## the reaction AlCpI2* → AlI2* + (Cp)* on Al-terminated Al3Ta(110)
RPBE//rev-vdW-DF2 results
remark: this method puts whole depositions too far uphill
reaction energy relative to isolated adsorbed species, without coadsorbate interactions: 0.04 eV

## OH-terminated amorphous SiO₂ (4.1 OH nm⁻²), reaction O-H* + Ru(tmm)(CO)3 → O-Ru(CO)3(tmm·H)* (Ru(tmm)(CO)3 = tricarbonyl(trimethylenemethane)ruthenium), 1.45 nm² cell
optB88-vdW//r2SCAN+rVV10 results
remark: not checked against measurements; one patch of a glass that a learned potential made; the reference surface relaxed to a lower form; the slab has a lower form
adsorbed-product state energy with respect to the isolated reactants: -1.30 eV

## the reaction Al(CH3)* → Al* + CH3* on W(110)
rev-vdW-DF2 results
remark: this method puts whole depositions too far uphill
reaction energy relative to isolated adsorbed species, without coadsorbate interactions: -0.07 eV

## the reaction MoHCp(CO)3* + O* → MoHCp(CO)2* + CO2* on Mo(110)
RPBE//rev-vdW-DF2 results
remark: this method puts whole depositions too far uphill
reaction energy relative to isolated adsorbed species, without coadsorbate interactions: 0.81 eV

## dissociation of adsorbed CH₃CH₂OH into adsorbed CH₃CHOH and H on Ir(111)
optB88-vdW//rev-vdW-DF2 results
remark: not checked against measurements
reaction energy relative to isolated adsorbed species, without coadsorbate interactions: -0.18 eV

## amorphous Al2O3 with 7.2 OH per nm², reaction O-[C3H7Cl2Si]* + MoCl5 → O-MoCl4* + [C3H7Cl2Si]Cl at a full inhibitor layer of trichloro(propyl)silane (bound by Si(nPr)Cl3 + H* → SiC3H7Cl2* + HCl; 2.7 per nm²), less one molecule per cell,, 1.11 nm² cell
r2SCAN+rVV10 results
remark: not checked against measurements; one patch of a glass that a learned potential made; the slab has a lower form
adsorbed-product state energy with respect to the isolated reactants: -0.59 eV
reaction energy including product desorption, relative to the separated reactants: -0.27 eV

## Cu₂O(100) model of the Cu native oxide, with 5.6 bridging OH sites per nm², reaction Ru(acac)2(CO)2 → Ru(acac)(CO)2* + acac* (Ru(acac)2(CO)2 = bis(acetylacetonato)dicarbonylruthenium), 1.43 nm² cell
HSE06-D3(BJ)//r2SCAN+rVV10 results
remark: not checked against measurements
adsorbed-product state energy with respect to the isolated reactants: -0.04 eV

## the reaction CCHCHCCHC* → CCHCHC* + CHC* on Ni(111)
rev-vdW-DF2 results
remark: not checked against measurements
reaction energy relative to isolated adsorbed species, without coadsorbate interactions: 0.17 eV

## clean (0001) surface of ruthenium, reaction [C3H7O]* + HfCl4 → Cl* + [C3H7O]HfCl3* at a full inhibitor layer of isopropanol (bound by iPrOH → C3H7O* + ½ H2; 3.8 per nm²), less one molecule per cell,, 1.57 nm² cell
optB88-vdW//r2SCAN+rVV10 results
remark: not checked against measurements
adsorbed-product state energy with respect to the isolated reactants: -2.78 eV

## the reaction AlH(CH3)2Cl* → AlH(CH3)2* + Cl* on Al/Sc-terminated Al3Sc(111)
RPBE//rev-vdW-DF2 results
remark: this method puts whole depositions too far uphill
reaction energy relative to isolated adsorbed species, without coadsorbate interactions: 0.00 eV

## conversion of cyclo[C(CH₂CH₃)CH₂CH₂CH₂CH]* to cyclo[C(CH₂CH₃)CH₂CH₂CHCH]* + H* over IrSi(011) (Si-terminated, axes chosen so that b < a < c)
optB88-vdW//rev-vdW-DF2 results
remark: not checked against measurements
reaction energy relative to isolated adsorbed species, without coadsorbate interactions: -0.08 eV

## the reaction CoCp(CO)2* → Co(cyclo[CCHCHCHCH])(CO)2* + H* on Co(0001)
RPBE//rev-vdW-DF2 results
remark: this method puts whole depositions too far uphill
reaction energy relative to isolated adsorbed species, without coadsorbate interactions: 0.47 eV

## dissociation of adsorbed CH₂CCHC into adsorbed CHCCHC and H on Rh(111)
optB88-vdW//rev-vdW-DF2 results
remark: not checked against measurements
reaction energy relative to isolated adsorbed species, without coadsorbate interactions: 0.12 eV

## clean (111) surface of copper, reaction Hf(OtBu)4 → Hf(OtBu)3* + OtBu* (Hf(OtBu)4 = tetrakis(tert-butoxo)hafnium) at a full inhibitor layer of acetylacetone (enol) (bound by Hacac → C5H7O2* + ½ H2; 2.7 per nm²), less one molecule per cell,, 1.48 nm² cell
rev-vdW-DF2//r2SCAN+rVV10 results
remark: not checked against measurements; a product has no bond to the surface, and might desorb; includes a rearrangement of the surface; the inhibitors move aside, over an unknown barrier
adsorbed-product state energy with respect to the isolated reactants: -1.67 eV

## OH-terminated amorphous HfO₂ (6.7 OH nm⁻²), reaction O-H* + HfCp2Cl2 → O-Hf(C5H5)Cl2* + CpH (HfCp2Cl2 = dichlorobis(cyclopentadienyl)hafnium) at a full inhibitor layer of butanethiol (bound by BuSH + OH* → C4H9S* + H2O; 3.3 per nm²), less one molecule per cell,, 1.19 nm² cell
HSE06-D3(BJ)//r2SCAN+rVV10 results
remark: not checked against measurements; one patch of a glass that a learned potential made
adsorbed-product state energy with respect to the isolated reactants: -1.23 eV
reaction energy including product desorption, relative to the separated reactants: -0.87 eV

## bare Ge(100), with buckled dimers (p(2×2)), reaction SiH3Cl → SiH3* + Cl*, 1.28 nm² cell
r2SCAN+rVV10 results
remark: not checked against measurements
adsorbed-product state energy with respect to the isolated reactants: -1.35 eV

## (100) silicon with a 2×1 dimer reconstruction and every dimer atom singly F-terminated, etch step (*Si)SiF3 + HCl(g) → *SiH + SiClF3(g) (HCl breaking the last Si-Si back bond; once the site has reacted with 2 F2), 1.18 nm² cell
r2SCAN+rVV10 results
remark: not checked against measurements; may include the relief of strain in an etched pit
energy of reaction for infinitely separated reactants and products: -0.92 eV
E(adsorbed products) − E(separated reactants): -1.36 eV
desorption energy of the gas-phase product: 0.44 eV

## (0001) face of beta-Si₃N₄ bearing 6.0 fluorine atoms and 6.0 NH groups per square nanometer, etch step (*N)2SiF2 + HF(g) → (*N)SiF3 + *NH (HF breaking the Si-N back bond; once the site has reacted with 1 HF; the site also has a dative bond to *NH2), 1.50 nm² cell
RPBE//r2SCAN+rVV10 results
remark: not checked against measurements; other bonds change too
E(product) − E(separated reactants): -1.55 eV
reaction energy ΔE at the best site identified (product minus isolated reactants): -1.56 eV

## vitreous HfAl₂O₅, reaction Al-O + NH3 → Al-NH2 + H-O of one molecule with one Al-O bond, at one 1.85 Å bond picked as typical, with the attacked Al bonded to 5 O, and the leaving O to 3 Al at angles of 100° and 131° to the bond
r2SCAN+rVV10 results
remark: this method missed its lab check on reaction energies; a learned potential made the glass; other bonds change too; the search is unsure in glasses with a metal
ΔE_r with respect to the isolated gas molecule and the empty glass host (exothermic if < 0): 1.68 eV

## 4H-SiC(000-1) with single-bilayer steps and hydrogen passivation everywhere but the reaction site, reaction SiCl2(g) → SiCl2* (addition to dangling bonds; the Si atom bridges the two sites) at an atom of a step's edge and the lower terrace's nearest (bare Si and bare C), 2.62 nm² cell
HSE06-D3(BJ)//r2SCAN+rVV10 results
remark: not checked against measurements
energy of the product relative to the separated reactants: -4.58 eV

## reaction Mo(N(CH3)2)3(NH2)* → Mo(N(CH3)2)2(NH2)* + N(CH3)2* on Mo/N-terminated β-Mo2N(001)
RPBE//rev-vdW-DF2 results
remark: this method puts whole depositions too far uphill
reaction energy relative to isolated adsorbed species, without coadsorbate interactions: -0.52 eV

## NbCl₅ + SiH₃ → NbCl₄ + SiH₃Cl reaction with all species adsorbed on Si-terminated NbSi₂(10-12)
RPBE//rev-vdW-DF2 results
remark: this method puts whole depositions too far uphill
reaction energy relative to isolated adsorbed species, without coadsorbate interactions: -0.14 eV

## Mo native oxide, modeled as a-MoO₃ with 4.1 OH/nm², reaction O-H* + MoCl5 → O-MoCl4* + HCl at a full inhibitor layer of ethanol (bound by EtOH + OH* → C2H5O* + H2O; 3.4 per nm²), less one molecule per cell,, 1.46 nm² cell
optB88-vdW//r2SCAN+rVV10 results
remark: not checked against measurements; one patch of a glass that a learned potential made; the separated products may be too high
reaction energy including product desorption, relative to the separated reactants: -0.88 eV

## elementary step CH₃O* + * → CH₃* + O* on C54-TiSi₂(111) with Si termination
optB88-vdW//rev-vdW-DF2 results
remark: not checked against measurements
reaction energy relative to isolated adsorbed species, without coadsorbate interactions: -0.95 eV

## the reaction SiIOCH(CH2N(CH3)2)(CH3)* → SiOCH(CH2N(CH3)2)(CH3)* + I* on Si-terminated NiSi2(111)
rev-vdW-DF2 results
remark: not checked against measurements
reaction energy relative to isolated adsorbed species, without coadsorbate interactions: -0.17 eV

## F atom transfer from adsorbed TiF₂ to the Al-terminated Al₃Ti(110) surface, leaving TiF*
optB88-vdW//rev-vdW-DF2 results
remark: this method puts whole depositions too far uphill
reaction energy relative to isolated adsorbed species, without coadsorbate interactions: 0.72 eV

## hydrogenated amorphous silicon carbonitride (SiCN:H) with 21% H (modelled as Si46N32C26H28), reaction Si-H + HF → Si-F + H2 of one molecule with one Si-H bond, mean over 3 typical bonds
rev-vdW-DF2 on r2SCAN+rVV10 geometries results
remark: the same calculation in r2SCAN+rVV10 missed its lab check on reaction energies; the glass is a bond-switching model; this glass's gap and easiest reactions may be those of defects
reaction energy (relative to the gas-phase molecule and pristine glass, by-product in the gas phase, negative if exothermic): -1.41 eV

## breakup of adsorbed SiHN(C(CH₃)(NCH(CH₃)₂))(CH(CH₃)₂) into surface-bound iPr-amd and SiH fragments on the Ni-terminated δ-Ni₂Si(100) slab (bulk axes b < a < c), iPr-amd: N,N'-diisopropylacetamidinate
rev-vdW-DF2 results
remark: not checked against measurements
reaction energy relative to isolated adsorbed species, without coadsorbate interactions: 0.12 eV

## hydroxylated monoclinic-phase ZrO₂ (-111), bridging OH site density 4.5 per nm², reaction O-Zr(NMe2)3* + O3 → O-Zr(NMe2)2(NMeCH2-OOOH)* (oxidant's insertion; following O-H* + Zr(NMe2)4 → O-Zr(NMe2)3* + HNMe2; the grafted Zr is bonded to two O of the surface), 1.33 nm² cell
RPBE//r2SCAN+rVV10 results
remark: not checked against measurements
energy of the product relative to the separated reactants: -1.53 eV
ΔE_rxn from the separated reactants to the product, at the most favourable site found: -1.38 eV

## uncovered Al(111) surface, reaction MoO2Cl2 → MoOCl2* + O* (dissociative adsorption), 1.10 nm² cell
RPBE//r2SCAN+rVV10 results
remark: not checked against measurements
ΔE_rxn from the separated reactants to the product, at the most favourable site found: -2.09 eV

## bare TiN(100) slab, reaction iPrOH → OiPr* + H* (by O-H scission, with the H going to the surface's N; iPrOH = isopropanol), 1.16 nm² cell
rev-vdW-DF2//r2SCAN+rVV10 results
remark: not checked against measurements; its electronic state is in doubt
adsorbed-product state energy with respect to the isolated reactants: -0.68 eV

## porous organosilicate glass (SiCOH) with two methyl groups to three Si (modelled as Si27C18O45H54), reaction Si-O + HF → Si-F + H-O of one molecule with one Si-O bond, at one 1.62 Å bond picked as typical, with the attacked Si bonded to 3 O and 1 C, and the leaving O to 2 Si at an angle of 139° to the bond
PBE0-D3(BJ) on r2SCAN+rVV10 geometries results
remark: the same calculation in r2SCAN+rVV10 missed its lab check on reaction energies; the glass is a bond-switching model
ΔE_r with respect to the isolated gas molecule and the empty glass host (exothermic if < 0): -0.25 eV